DFT results

At the r2SCAN meta-GGA level, Ag2CdGeS3Se in #8 shows a Debye temperature Θ_D from the average sound velocity of 207.2 K. According to DFT (PBEsol), BaP2HfO6 in #148 has a Debye temperature Θ_D from the average sound velocity of 357.0 K. According to DFT (PBEsol), AgS in #15 has a Debye temperature Θ_D from the average sound velocity of 192.3 K. According to DFT (PBEsol), ScHfAu4Si2 in #38 (in the ScHfPt4Si2 lattice) has a Debye temperature Θ_D from the average sound velocity of 288.5 K. According to DFT (PBEsol), Ag2MnSiSSe3 in #8 has a Debye temperature Θ_D from the average sound velocity of 204.4 K. According to HISS, NbB4 in #71 has a Debye temperature Θ_D from the average sound velocity of 1047 K. According to r2SCAN meta-GGA, Hf4NbMoN6 in #38 has a Debye temperature Θ_D from the average sound velocity of 548.0 K. According to HSE06 hybrid DFT, Ni3AgCu2Al2 in #47 has a Debye temperature Θ_D from the average sound velocity of 423.0 K. At the DFT (PBEsol) level, MgLi2SiS4 in #121 shows a Debye temperature Θ_D from the average sound velocity of 371.7 K. According to DFT-LDA, RbIrS2 in P-3m1 has a Debye temperature Θ_D from the average sound velocity of 304.9 K. According to DFT (PBEsol), CdZn5S5Se in #156 has a Debye temperature Θ_D from the average sound velocity of 305.9 K. According to MACE-MPA-0 (machine-learned potential), BaFePtP2 in #22 has a Debye temperature Θ_D from the average sound velocity of 275.0 K. At the r2SCAN meta-GGA level, Hf4Pt3Ag in Pm shows a Debye temperature Θ_D from the average sound velocity of 218.2 K. At the DFT (PBEsol) level, HfTiNbGe in #99 shows a Debye temperature Θ_D from the average sound velocity of 306.2 K. At the r2SCAN meta-GGA level, WZ InP shows a Debye temperature Θ_D from the average sound velocity of 303.3 K. In the lab, InP (F-43m) shows a Debye temperature of 321 K. According to PET-MAD-S 1.6 (machine-learned potential), PdSi2 in #225 has a Debye temperature Θ_D from the average sound velocity of 208.2 K.